DFT results

silicon-I, C_Si–H_i center, charge 0, spin 1/2, about C3v symmetry, nucleus: C with 1 H at 1.12 Å and 3 Si at 1.97 Å, part of the defect, 3.26 Å from the atom with the most spin by r2SCAN on HSE06 geometries (remark: in a test radical the isotropic part was over 25% off the all-electron value) => ¹³C Fermi contact term a 89.0 MHz, axial component b of the carbon-13 hyperfine tensor (A∥ = a + 2b) 6.72 MHz
InGaZnO4 (amorphous, low density, 5.53 g/cm³), O atom (bonded to 2 In and 1 Ga; 3.89 Å from the defect) at interstitial H (charge -1; as H on metal; nearest metals Zn at 1.6 Å, Zn at 2.0 Å, Zn at 2.6 Å, Ga at 3.1 Å and Ga at 3.2 Å) by LAK on r2SCAN geometries (remark: such values missed their lab check; a learned potential made the glass; usually not the lowest form at this charge) => NQCC C_Q for ¹⁷O 4.86 MHz
a-SiO2 (4.1 OH/nm²), (cyclopentadienyl)tris(dimethylamido)hafnium adsorbed on a full inhibitor layer of trimethoxy(phenyl)silane (bound by SiPh(OMe)3 + H* → SiC8H11O2* + CH4O; 2.1 per nm²), less one molecule per cell,, 1.45 nm² surface unit cell by optB88-vdW//r2SCAN+rVV10 (remark: not checked against measurements; one patch of a glass that a learned potential made; the reference layer relaxed to a lower form; the slab has a lower form) => energy change on adsorption of the intact molecule (negative if bound) -1.46 eV
transition state of the gas-phase reaction MoO2Br2 + Si(OH)(NH2)3 → MoO2(OSi(NH2)3)Br + HBr, singlet path; second reactant: a molecular model of a silanol on nitride; surface modeled: silicon nitride by ωB97X-D3(BJ) (remark: another of the model's groups binds in the highest saddle, which may lie too low) => H-Br distance (forming bond) 1.59 Å, BO_Mayer(H–Br) of the forming bond 0.67
polar orthorhombic (Pca21) Hf0.5Zr0.5O2 with Al on 12.5% of the cation sites and compensating vacancies on 3.12% of the O sites, (001) film at 0% biaxial strain, one quasi-random Hf14Zr14Al4O62 cell, single domain, axis 1 the long one and 3 along the polarization as counted from fluorite by r2SCAN+rVV10 (remark: not checked against measurements; a more distorted form of the stress-free polar phase is lower; linear only in small strains) => piezoelectric stress coefficient e33 -4.89 C m⁻², piezoelectric stress coefficient e31 -1.63 C m⁻², piezoelectric stress coefficient e32 -3.51 C m⁻², piezoelectric stress coefficient e15 0.06 C m⁻², piezoelectric stress coefficient e24 0.60 C m⁻²
a-HfO2 (6.7 OH/nm²), full inhibitor layer of methanethiol (bound by MeSH + OH* → CH3S* + H2O), 1.19 nm² supercell, coverage of 3.3 molecules/nm² by HSE06-D3(BJ)//r2SCAN+rVV10 (remark: r2SCAN+rVV10 missed its lab check on layers' densities and losses; one patch of a glass that a learned potential made) => mean ΔE_rxn per molecule -0.10 eV, reaction energy for reinstating the most weakly bound molecule in the layer 0.06 eV
gas-phase reaction GaBr3 + NH3 → GaBr2(NH2) + HBr by ωB97M-V//PBE0-D3(BJ) (remark: not checked against measurements) => heat of reaction at 298 K (ΔH, negative if exothermic) 68.7 kJ/mol, Gibbs free energy of reaction at 298 K and 1 bar 65 kJ/mol, Gibbs free energy of reaction at 500 K and 1 bar 62 kJ/mol, Gibbs free energy of reaction at 700 K and 1 bar 57 kJ/mol
chlorine incorporated in place of oxygen in an amorphous oxide of In, Ga and Zn in the atomic ratio 4:1:1, site-averaged value by DD-PBE0 (remark: a learned potential made the glass; not checked against measurements; the sites that gave a value needn't be typical) => energy change on filling the oxygen vacancy from ½Cl2 (charge +2 before and +1 after, Fermi level at the conduction band edge, negative if favourable) -1.28 eV
clean ruthenium (0001) surface, reaction Ru(chd)(CO)3 → C9H7O3Ru* + H* (by C-H scission; Ru(chd)(CO)3 = tricarbonyl(1,3-cyclohexadiene)ruthenium) at a full inhibitor layer of pyridine (bound by pyridine → pyridine*; 2.5 per nm²), in-plane cell area 1.57 nm², pressure of the gas 10 Pa by transition-state theory on optB88-vdW//r2SCAN+rVV10 (remark: not checked against measurements; the inhibitors move aside, over an unknown barrier; with estimated vibrations) => log10 of the forward rate constant from the adsorbed state (s⁻¹) at 250 °C -5.2
first transition state in the aqueous cleavage of the Si-O bond of Si(OH)3-OAl(OH)2(H2O) (a cluster model of a silicate of Al) by HF2⁻, 3 further explicit waters, etchant at 1 mol/L, associative path; at this point: Si-F forms and H transfer by B3LYP-D4/C-PCM => interatomic distance r(Si-O) for the bond to the departing group 1.611 Å, imaginary-mode frequency νi (magnitude) 179 cm-1, Si-F distance (forming bond) 2.196 Å, attack angle relative to the bond to the leaving group 87 deg
the fcc Cu(111) / Ti-terminated Mn5Si3-type Ti5Si3(10-10) junction, listed from the bottom up, matched at 20:3 surface cells, strained by up to 1.8%, each crystal's close-packed rows turned from the last one's by 3° by r2SCAN + Landauer transport (remark: this method missed its lab check on sharp joins of pure metals; an idealized interface) => specific resistance of the spin-up channel 6.28 fΩ m², spin-down channel area-specific resistance 6.29 fΩ m²
amorphous In-Ga oxide (In:Ga = 1:5), In atom (bonded to 5 O; to 6 O without the defect; 2.35 Å from the defect) at an O vacancy (charge +2; the missing O was bonded to 2 In and 2 Ga; nearest metals Ga at 2.0 Å, In at 2.4 Å, In at 3.0 Å, Ga at 3.1 Å and In at 3.3 Å) by r²SCAN (remark: such values missed their lab check, which had only other elements; a learned potential made the glass; includes a lasting rearrangement of the glass) => ¹¹⁵In nuclear quadrupole coupling constant (C_Q) 162 MHz, asymmetry parameter η of the electric field gradient tensor 0.87
reaction Ir(MeCp)(chd)* + O* → Ir(cyclo[C(CH2)CHCHCHCH])(chd)* + OH* on Ir(211), chd: 1,3-cyclohexadiene by harmonic transition-state theory on optB88-vdW//rev-vdW-DF2 (remark: the same calculation in rev-vdW-DF2 missed its lab check on barriers) => log10 of the site-normalized forward rate constant in s⁻¹ at unit coverages, 200 °C -10.4, log10 of the site-normalized forward rate constant in s⁻¹ at unit coverages, 300 °C -6.4, log10 of the site-normalized forward rate constant in s⁻¹ at unit coverages, 400 °C -3.6
Br–Sn pair (neutral atoms, isolated), lowest-energy electronic solution found, vs. two non-interacting atoms by scalar-relativistic Hartree-Fock (remark: not checked against measurements) => interatomic potential at 1.3 Å 60.35 eV, interatomic potential at 1.4 Å 40.58 eV, interatomic potential at 1.5 Å 26.92 eV, interatomic potential at 1.6 Å 17.39 eV, interatomic potential at 1.8 Å 6.163 eV, interatomic potential at 2 Å 0.906 eV
C substituting for O in a stack of monoclinic HfO2(010) sandwiched between W(110) electrodes with 5.6 extra O atoms/nm², 1.5 Å from the terminating plane of the electrode at interface 1, local bonding 2 Hf + 2 W, density per area 9.4×10¹³ cm⁻² by LAK (remark: one site in one model; only its sign was checked against measurements) => electron barrier shift (positive for an increase in effective work function) 0.11 eV
gaseous Zn2Cl4 in the saturated vapor over solid ZnCl2, P42/nmc, layered, Z(primitive) = 2 by PBE0-D4//rev-vdW-DF2 (remark: the same calculation in rev-vdW-DF2 missed its lab check on differences between like compounds; melting and decomposition are ignored) => amount fraction at the temperature at which the equilibrium vapour pressure is 1 Torr 0.0077
dissociative ionization of gas-phase SiClI by electron impact to give SiCl⁺ + I + 2e⁻ by PBE0-D3(BJ)//ωB97X-D3(BJ) (remark: not checked against measurements) => thermodynamic threshold (T = 0 K) 10.42 eV
solution-phase reaction Si(NH2)3(NHBH2) + H2O → BH2(NH2) + Si(OH)(NH2)3 (solvent: water), undissociated solutes at 1 mol L⁻¹ in pure water, no explicit solvent molecules by LC-ωPBE-D3(BJ)/SMD//B3LYP-D4 (remark: checked against only a few measurements) => change in Gibbs energy on reaction at 25 °C -55.7 kJ/mol
gas-phase reaction ScCl2(NMe2) → ScCl2 + NMe2 by a collision-limit estimate on ωB97M-V//PBE0-D3(BJ) (remark: not checked against measurements) => common logarithm of an upper bound on the high-pressure-limit rate constant in s⁻¹ at 200 °C -21.0, common logarithm of an upper bound on the high-pressure-limit rate constant in s⁻¹ at 300 °C -14.0, common logarithm of an upper bound on the high-pressure-limit rate constant in s⁻¹ at 400 °C -9.0
a-InGaZnO (In:Ga:Zn = 3:1:1), O atom (bonded to 2 In, 1 Ga and 1 Zn; 3.16 Å from the defect) at interstitial H (charge -1; as a hydroxyl; nearest metals Zn at 2.3 Å, Zn at 2.4 Å, Ga at 2.5 Å, Ga at 2.6 Å and In at 2.6 Å) by LAK on r2SCAN geometries (remark: such values missed their lab check; a learned potential made the glass; it may ionize in a larger cell; metals trap two of the electrons, and in HSE06 such forms are almost never as stable as charge +1) => NQCC C_Q for ¹⁷O -2.03 MHz
gas-phase dissociative ionization e⁻ + GaMe2(iBu) → GaMe2 + iBu⁺ (rearranged) + 2 e⁻ by PBE0-D3(BJ)//ωB97X-D3(BJ) (remark: not checked against measurements) => thermodynamic threshold (T = 0 K) 9.41 eV
interstitial H in amorphous In-Ga-Zn oxide (In:Ga:Zn = 5:1:6), 162-atom sample no. 2, Fermi level at the conduction band minimum, against ½H2 by r²SCAN (remark: a learned potential made the glass; the activation energy is too high, to judge by measurements) => sum of the lowest formation energy and the long-range migration barrier, charge +1 -0.33 eV
bond-breaking step MoO2Br2* → MoOBr2* + O* on zinc-precovered molybdenum (110), 14.3 Zn nm⁻², 1.12 nm² surface supercell by RPBE//rev-vdW-DF2 (remark: DFT didn't follow the whole path) => energy barrier for the surface reaction from the adsorbed initial state 1.25 eV, TS energy vs. gas-phase reactant 1.33 eV, transition-state energy relative to that on the clean surface, both referenced to the gas phase 4.30 eV
an isolated pair of neutral Kr and Sb atoms, lowest electronic state found, spin-unrestricted by scalar-relativistic r2SCAN => ⟨S²⟩ at 2.2 Å 0.76, ⟨S²⟩ at 2.4 Å 0.76, ⟨S²⟩ at 2.6 Å 3.75, ⟨S²⟩ at 2.8 Å 3.75, ⟨S²⟩ at 3 Å 3.75, ⟨S²⟩ at 3.25 Å 3.75
Al3Sc [Pm-3m], Pd on Al's site at the coherent twin boundary on (111), a mirror twin by r2SCAN (VASP) (remark: not checked against measurements) => segregation energy at the site closest to the fault plane (negative = bound) -0.129 eV, change in the fault energy per 1% of sites (of the Al sites, estimated for a dilute random solution) 1.1 mJ/m²
a-InGaZnO (In:Ga:Zn = 2:1:3), Zn atom (bonded to 5 O; 2.73 Å from the defect) at interstitial H (charge -1; as H on metal; nearest metals In at 1.7 Å, Ga at 2.6 Å, Zn at 2.7 Å, Ga at 2.8 Å and Zn at 3.1 Å) by LAK on r2SCAN geometries (remark: such values missed their lab check; a learned potential made the glass; usually not the lowest form at this charge; includes a lasting rearrangement of the glass) => electric quadrupole interaction constant C_Q(⁶⁷Zn) 25.6 MHz
t-Hf0.5Zr0.5O2 (001) slab in vacuum (P42/nmc, 8 cation layers), indexed on a 3.6 × 3.6 × 5.2 Å cell, Hf and Zr in alternate planes, in-plane lattice relaxed, with areas as cut, bare by r2SCAN+rVV10 (remark: not checked against measurements; the film left that phase as it relaxed, and what it became depends on the search) => mean metal–ligand bond distance ⟨d⟩ in metal layer 1 numbered from the surface and averaged over the two faces 2.069 Å, mean metal–ligand bond distance ⟨d⟩ in metal layer 2 numbered from the surface and averaged over the two faces 2.120 Å, mean metal–ligand bond distance ⟨d⟩ in metal layer 3 numbered from the surface and averaged over the two faces 2.134 Å, mean metal–ligand bond distance ⟨d⟩ in metal layer 4 numbered from the surface and averaged over the two faces 2.133 Å
hydrogenated amorphous silicon carbonitride (SiCN:H) with 39% H (modelled as Si36N22C28H54), one Ne atom, at one cell's lowest site, centred 2.33 Å from the nearest atom of the undisturbed glass, closest contact Ne to H 2.34 Å, at rest by r2SCAN+rVV10 (remark: the glass is a bond-switching model) => Bader atomic charge Q(Ne) -0.02 e, largest single-atom displacement of the glass network 0.03 Å, glass deformation energy E_def 0.00 eV
gas-phase dissociative electron attachment e⁻ + In(C5Me5)Me → In(C5Me5) + CH3⁻ by B2GP-PLYP-D3(BJ)//ωB97X-D3(BJ) (remark: not checked against measurements) => thermodynamic threshold (T = 0 K) 0.25 eV
pseudomorphic Re overlayer on Mo(100), θ = 3 ML by r2SCAN+rVV10 (remark: the slab's magnetism may be an artefact) => E_vac − EF 4.30 eV, nearest-neighbour distance between first-layer atoms and substrate Mo atoms 2.67 Å, average Bader charge of the first-layer atoms -0.36 e, abs(μ_spin) per atom (Hirshfeld, top layer) 0.01 μ_B, d-band center of the top layer relative to the Fermi level -1.13 eV
Si-O bond-breaking step in wet etching of Hf silicate by aqueous HF plus H3O⁺ (cluster model Si(OH)3-OHf(OH)3), extra explicit H2O: 3, etchant: 1 mol/L, preassociated, mechanism: associative by PBE0-D3(BJ)/SMD//B3LYP-D4 (remark: this method missed its lab check; a structure keeps a stray imaginary mode; includes the metal's uptake of water; the metal may hold too few waters; forms with a further bridge, which can be much lower, were left out) => relative Gibbs energy of TS1 (Si-F bond forming and H transfer, 25 °C, separated reactants taken as zero) -32.0 kJ/mol
gas-phase dissociative ionization e⁻ + WO2(OMe)2 → WO2(OMe)⁺ + OCH3 + 2 e⁻ by ωB97M-V//ωB97X-D3(BJ) (remark: not checked against measurements) => thermodynamic threshold (T = 0 K) 13.38 eV